DFT results

- Pt2CoAl2 in I4/mmm, on the lattice of Ru2CoAl2: r2SCAN meta-GGA mean distance to the closest neighbouring atom 2.509 Å, mean distance between the platinum site and the 14 closest atoms 2.763 Å
- Zr2Hf4TaMoGe4 in I4mm: DFT (PBEsol) lowest zone-centre optic mode frequency (negative when imaginary) 42.66 cm^-1
- Ir2MnSn in Fm-3m: DFT (PBEsol) (remark: doubtful: the cell is unstable against strain in DFT) elastic stiffness constant C11 177.4 GPa, elastic stiffness constant C12 254.3 GPa, elastic stiffness constant C44 117.2 GPa
- La8P4SSe2 in C2/m, under uniaxial strain of -2.4% in the [010] direction: MACE-MPA-0 (machine-learned potential) strain energy 7.547 meV atom⁻¹, σ (uniaxial, tension positive) -3.585 GPa
- Co2MnPd9 in P4/mmm: DFT (PBEsol) lowest zone-centre optic mode frequency (negative when imaginary) 80.83 cm^-1
- ScSe2 in C2/m: HSE03 calculated VBM–CBM gap 0.76 eV
- Al7Pd2Y3 in R-3m: DFT (PBEsol) calculated VBM–CBM gap 0.00 eV
- PuSi in Pm-3m: HISS density of states N(E) averaged over approximately E_F ± 0.2 eV 1.615 states/eV per atom, degree of spin polarisation around E_F 45.55 %, largest atomic spin magnetic moment 4.679 μ_B, relative energy E_rel (reference: Pnma structure) 1100 meV atom⁻¹